First-principles data

We ran DFT (r2SCAN) on samarium hydroxysulfate [#14] and found that its second-order elastic constant C44 is 39.3 GPa, its second-order elastic constant C55 is 68.4 GPa, its second-order elastic constant C66 is 40.0 GPa, its second-order elastic constant C15 is -0.1 GPa, its second-order elastic constant C25 is 11.1 GPa and its second-order elastic constant C35 is -6.6 GPa.
We ran DFT (r2SCAN) on MgAg2SiSe3S [#8] and found that its second-order elastic constant C44 is 18.1 GPa, its second-order elastic constant C55 is 20.4 GPa, its second-order elastic constant C66 is 10.0 GPa, its second-order elastic constant C15 is -0.7 GPa, its second-order elastic constant C25 is -0.6 GPa and its second-order elastic constant C35 is -0.5 GPa.
We ran DFT (r2SCAN) on manganese indium titanium sulfide (MnInTiS3) [#63] and found that its second-order elastic constant C11 is 80.9 GPa, its second-order elastic constant C12 is 17.0 GPa, its second-order elastic constant C13 is 5.9 GPa, its second-order elastic constant C22 is 52.6 GPa, its second-order elastic constant C23 is 15.9 GPa and its second-order elastic constant C33 is 140 GPa.
We ran DFT (r2SCAN) on LaCO [C2/m] and found that its second-order elastic constant C46 is 8.5 GPa.
When Ba4LaPd3O12 [C2/m] is calculated with DFT (r2SCAN), the second-order elastic constant C46 is 7.2 GPa.
When Rb2SiS3 [#12] is calculated with r2SCAN+rVV10, the second-order elastic constant C46 is -1.4 GPa.
When C16H12BrNO [#2] is calculated with r2SCAN+rVV10, the second-order elastic constant C11 is 12.0 GPa, the second-order elastic constant C12 is 12.3 GPa, the second-order elastic constant C13 is 10.5 GPa, the second-order elastic constant C22 is 19.4 GPa, the second-order elastic constant C23 is 10.8 GPa and the second-order elastic constant C33 is 28.1 GPa.
We ran DFT (r2SCAN) on 2H delafossite copper aluminum dioxide and found that its second-order elastic constant C11 is 319 GPa, its second-order elastic constant C12 is 81.4 GPa, its second-order elastic constant C13 is 90.9 GPa, its second-order elastic constant C33 is 599 GPa and its second-order elastic constant C44 is 41.8 GPa.